Calculated properties

mBJ gives K2PbGeO4 (space group C2) (remark: doubtful) a direction-averaged hole mass m_h (harmonic mean) of 4.553 m_e.
DFT-PBEsol predicts that aluminum tantalate (AlTaO4) (space group P-4m2, no. 115) (remark: doubtful) has a direction-averaged hole mass m_h (harmonic mean) of 1.014 m_e.
rSCAN gives CsRbZrBr3I3 (space group C2, no. 5) a direction-averaged hole mass m_h (harmonic mean) of 0.878 m_e.
DFT-PBE gives Ba2ZrTiO6 (space group P4/mmm, no. 123) (remark: doubtful) a direction-averaged hole mass m_h (harmonic mean) of 1.347 m_e.
RPBE predicts that a sheet of Sn2SSe3 has a direction-averaged hole mass m_h (harmonic mean) of 0.387 m_e.
r²SCAN+D3(BJ) predicts that Mg3STe2 (space group P-3m1, no. 164) has a direction-averaged hole mass m_h (harmonic mean) of 0.373 m_e.
DFT-PBEsol gives SnGe2SiO8 (space group Cmm2) a direction-averaged hole mass m_h (harmonic mean) of 1.404 m_e.
DFT-PBE predicts that CsAu3O2 (space group P-3m1, no. 164) ((10-10) in-plane biaxial strain of -2.25%, no out-of-plane cell relaxation) has a direction-averaged hole mass m_h (harmonic mean) of 0.572 m_e, an E(ε) − E(0) of 2.598 meV per atom and a mean biaxial stress (tension positive) of -0.501 GPa.
DFT-PBEsol predicts that Sn2GeSiN4 (space group Pmc21, no. 26) (remark: doubtful) has a direction-averaged hole mass m_h (harmonic mean) of 0.443 m_e.
DFT (LDA) predicts that fluorite calcium fluoride has a direction-averaged hole mass m_h (harmonic mean) of 1.793 m_e.
DFT-PBEsol predicts that Y2AsPO8 (space group I-4m2, no. 119) has a direction-averaged hole mass m_h (harmonic mean) of 3.460 m_e.
LDA (VWN) predicts that BaAlSiH (space group P3m1, no. 156) (+1% isotropic strain within the (0001) plane) has a direction-averaged hole mass m_h (harmonic mean) of 0.622 m_e.
DFT-PBEsol gives lithium aluminum telluride (LiAlTe2) (space group R3m, no. 160) a direction-averaged hole mass m_h (harmonic mean) of 0.467 m_e.
DFT-PBEsol predicts that B2S2Te (space group I41md, no. 109) has a direction-averaged hole mass m_h (harmonic mean) of 0.434 m_e.
DFT-PBEsol gives Te2MoO9 (space group Cmmm, no. 65) (remark: doubtful) a direction-averaged hole mass m_h (harmonic mean) of 1.542 m_e.
DFT-PBEsol predicts that HfGe2Si3N8 (space group C2, no. 5) (-3% isotropic strain within the (001) plane) (remark: doubtful) has a direction-averaged hole mass m_h (harmonic mean) of 1.380 m_e.
DFT-PBEsol predicts that ScInGa2O6 (space group R3, no. 146) ((0001) in-plane biaxial strain of +2.4%, no out-of-plane cell relaxation) (remark: doubtful) has a direction-averaged hole mass m_h (harmonic mean) of 2.466 m_e and an E(ε) − E(0) of 16.83 meV per atom.
PBE+D3(BJ) predicts that NaSb2NbO6 (space group P4mm, no. 99) (P = 2 GPa) has a direction-averaged hole mass m_h (harmonic mean) of 1.049 m_e.
mBJ predicts that K5SnAs3 (space group P21/c) (+1% biaxial strain in the (001) plane, other dimensions held) (remark: doubtful) has a direction-averaged hole mass m_h (harmonic mean) of 1.207 m_e.
DFT-r2SCAN predicts that Ga2Al3Sb5 (space group Imm2, no. 44) (-0.75% isotropic strain within the (100) plane) has a direction-averaged hole mass m_h (harmonic mean) of 0.157 m_e, an E(ε) − E(0) of 1.288 meV per atom and a mean biaxial stress (tension positive) of -0.908 GPa.
PW91 gives Li2CuCl3 (space group P-3m1, no. 164) a direction-averaged hole mass m_h (harmonic mean) of 2.529 m_e.
DFT-PBE predicts that Li2O (space group Fm-3m) (at 3 GPa) has a direction-averaged hole mass m_h (harmonic mean) of 1.353 m_e.
GFN1-xTB (tight binding) gives SnSi4C5 (space group Imm2, no. 44) (+1% isotropic strain within the (001) plane) (remark: doubtful) a direction-averaged hole mass m_h (harmonic mean) of 0.815 m_e.
DFT-PBE predicts that Sb2GeO5 (space group Cmc21, no. 36) has a direction-averaged hole mass m_h (harmonic mean) of 2.352 m_e.
DFT-PBE predicts that GeSiO4 (space group P21, no. 4) (+0.75% isotropic strain within the (001) plane) (remark: doubtful) has a direction-averaged hole mass m_h (harmonic mean) of 2.977 m_e.
DFT (LDA) gives TiSiC2 (space group P3m1, no. 156) a direction-averaged hole mass m_h (harmonic mean) of 0.940 m_e, a shear modulus (VRH average) of 77.87 GPa, a Young's modulus E in the Hill approximation of 206.7 GPa, an elastic modulus C11 of 355.5 GPa and an elastic modulus C12 of 121.8 GPa.
PBE+D3(BJ) gives Ga6Al2TeSe7 (space group P3m1, no. 156) (P = 2 GPa) a direction-averaged hole mass m_h (harmonic mean) of 0.276 m_e.
DFT (LDA) predicts that MgCd2ZnTe4 (space group Cm) (+1% uniaxial strain along [001]) has a direction-averaged hole mass m_h (harmonic mean) of 0.183 m_e.
DFT-PBEsol gives BaAl2ZrO6 (space group R32, no. 155) a direction-averaged hole mass m_h (harmonic mean) of 1.022 m_e.
DFT-r2SCAN predicts that Cd3SSe2 (space group R3, no. 146) has a direction-averaged hole mass m_h (harmonic mean) of 0.305 m_e.
DFT-PBE gives YGa3Al2N6 (space group Cm, no. 8) a direction-averaged hole mass m_h (harmonic mean) of 1.196 m_e.
DFT-PBE gives In3Al3PAs5 (space group P3m1, no. 156) a direction-averaged hole mass m_h (harmonic mean) of 0.134 m_e.